DFT (r2SCAN) predicts that Ag4Au4Al (I4/mmm, tetragonal) has a colour CIELAB (L*) of 93, a colour CIELAB (a*) of -3, a colour CIELAB (b*) of 17 and a colour CIELAB (C*) of 17.

r2SCAN+rVV10 predicts that C24H23BrO3 (P1, triclinic) has a field gradient Vzz (Br) of 77.3 ×10²¹ V/m², a field gradient's asymmetry (Br) of 0.04, a quadrupole coupling size (Br) of 577 MHz and a highest NQR line (Br) of 289 MHz.

r2SCAN+rVV10 gives GaGeSb (R-3m, rhombohedral) a mean Bader charge (Ga) of 0.26 e, a mean Bader charge (Ge) of 0.02 e and a mean Bader charge (Sb) of -0.28 e.

r2SCAN+rVV10 predicts that C10H18CdO9 (C2/c, monoclinic) has an electron mass (along b) of 1.6 m_e, an electron mass (along a) of 2.1 m_e and an electron mass (normal to the ab plane) of 14 m_e.